First-principles data

Compound & Space group & Functional & Result \\
\hline
K$_4$CdO$_3$ & Imm2 & G0W0@HSE06 & least direct gap by G0W0 from HSE06 3.63 eV; excess of the least direct gap over the band gap by G0W0 from HSE06 0.06 eV \\
TcClF$_3$ & P2$_1$/c & r2SCAN+rVV10 & calculated least direct gap 2.03 eV \\
Y$_2$MnNi$_2$ & Cmce & r²SCAN & magnetic moment 0.00 μB per atom \\
thallium indium selenide (110) surface & I4/mcm & r2SCAN+rVV10 & ionization energy 4.63 eV \\